{"formula": "monoclinic HfO2", "sg": "P21/c", "case": "La on Hf's site next to interstitial H, charge +1, spin 1/2, about C1 symmetry, nucleus: H with 1 O at 0.98 Å, 1 Hf at 2.33 Å and 1 La at 2.85 Å, part of the defect, 3.95 Å from the atom with the most spin", "xc": "r²SCAN on HSE06 geometries", "isotropic ¹H hyperfine coupling a [MHz]": -0.05, "axial ¹H hyperfine coupling b (A∥ = a + 2b) [MHz]": 0.82, "net spin on the atom (in its Voronoi cell) [electrons]": 0.000}